First-principles data

| crystal | system | method | mean Cu-N bond length [Å] | mean bridged Cu-Cu distance [Å] | shortest intermolecular O-H contact [Å] | shortest intermolecular C-H contact [Å] | shortest intermolecular H-H contact [Å] | shortest intermolecular Cu-C contact [Å] |
|---|---|---|---|---|---|---|---|---|
| solid Cu2(C8H17N2O)2 (C8H17N2O has SMILES COC(=NC(C)C)[N-]C(C)C) | molecular crystal, space group P-1, 4 formula units per primitive cell | rev-vdW-DF2 | 1.873 | 2.459 | 2.34 | 2.75 | 2.23 | 3.43 |